{"compound": "Y3AsS2(10-10) surface", "space_group": "P-3m1", "system": "3.4-Å-thick slab", "method": "DFT-r2SCAN", "remark": "doubtful", "work function φ [eV]": 4.32}
{"compound": "MgYScAl(110) surface", "space_group": "F-43m", "system": "5.0-Å-thick slab", "method": "DFT-PBEsol", "work function φ [eV]": 3.67}
{"compound": "Sc2HfB6(10-10) surface", "space_group": "P6/mmm", "system": "9.4-Å-thick slab", "method": "DFT-PBEsol", "work function φ [eV]": 3.77}
{"compound": "Nb6Mo(100) surface", "space_group": "C2/m", "system": "5.1-Å-thick slab", "method": "SOGGA", "work function φ [eV]": 4.05}
{"compound": "NiSbTe", "space_group": "P213", "system": "(001) surface, 9.4 Å film", "method": "DFT-r2SCAN", "work function φ [eV]": 4.53}
{"compound": "Pd4Cu3In2(010) surface", "space_group": "C2/m", "system": "6.0-Å-thick slab", "method": "optB88-vdW", "work function φ [eV]": 4.66}
{"compound": "Y3PtGa3Sn2", "space_group": "P-62m", "system": "(10-10) surface, 18.8 Å film", "method": "DFT-PBEsol", "work function φ [eV]": 3.32}
{"compound": "Ta5W4Pt(110) surface", "space_group": "P4/mmm", "system": "9.1-Å-thick slab", "method": "SG4", "work function φ [eV]": 4.69}
{"compound": "Ag3Cu2(101) surface", "space_group": "P4/nmm", "system": "8.4-Å-thick slab", "method": "DFT-r2SCAN", "work function φ [eV]": 4.23}
{"compound": "YSc4Ir5(110) surface", "space_group": "P4/mmm", "system": "9.1-Å-thick slab", "method": "DFT-r2SCAN", "work function φ [eV]": 4.06}
{"compound": "RuCoCu2Al6(11-20) surface", "space_group": "P3m1", "system": "6.1-Å-thick slab", "method": "WC", "work function φ [eV]": 4.49}
{"compound": "La4RuAu(010) surface", "space_group": "C2/c", "system": "12.7-Å-thick slab", "method": "DFT-r2SCAN", "work function φ [eV]": 2.97}
{"compound": "Fe3Pt2Ni(100) surface", "space_group": "C2/m", "system": "12.8-Å-thick slab", "method": "GAM", "work function φ [eV]": 4.75}
{"compound": "ε-Cu3Sn", "space_group": "Pmmn", "system": "(001) surface, 4.8 Å film", "method": "DFT-r2SCAN", "work function φ [eV]": 4.54}
{"compound": "RuNi4Al5", "space_group": "P4/mmm", "system": "(110) surface, 8.3 Å film", "method": "DFT-PBEsol", "work function φ [eV]": 4.83}
{"compound": "DyAg2In", "space_group": "Fm-3m", "system": "(110) surface, 4.9 Å film", "method": "PBEsol+SOC", "work function φ [eV]": 3.39}